{"formula": "amorphous InGaZnO4 (cooled at 270 K/ps)", "case": "O atom (bonded to 2 In and 2 Ga; 3.33 Å from the defect) at an O vacancy holding one H (charge +1; as H on metal; the missing O was bonded to 2 In and 1 Zn; nearest metals Zn at 1.9 Å, In at 2.1 Å, In at 2.3 Å, Ga at 3.2 Å and Ga at 3.3 Å)", "xc": "LAK on r2SCAN geometries", "remark": "such values missed their lab check; a learned potential made the glass", "¹⁷O quadrupole coupling constant (C_Q) [MHz]": 3.05}